DFT results

When Li incorporated on the Ga sublattice (Li_Ga) in GaN (neutral charge state, spin magnetic moment 2 μB) is calculated with PBEsol (remark: from a small supercell, whose images affect the defect strongly; sensitive to a small gap between the defect's levels), the spring constant along the Li–N axis for each of the 2 nearest N atoms is 1.3 eV/Å², the k_stretch(Li–N) for the 3rd nearest N is 1.4 eV/Å² and the k_stretch(Li–N) for the 4th nearest N is 1.0 eV/Å².